Calculated properties

LuFe2 in No. 194 | r2SCAN meta-GGA | magnetic moment: 1.28 μB/atom [experiment: LuFe2 (C15, Fd-3m): saturation moment per atom = 0.99 μB]
K3Nb2W2O12 in No. 115 | DFT (PBE) | magnetic moment: 0.00 μB/atom
Cs2LiVO4 in No. 36 | DFT (PBE) | magnetic moment: 0.00 μB/atom
KMn2SbTe in I4mm | r2SCAN meta-GGA | magnetic moment: 0.00 μB/atom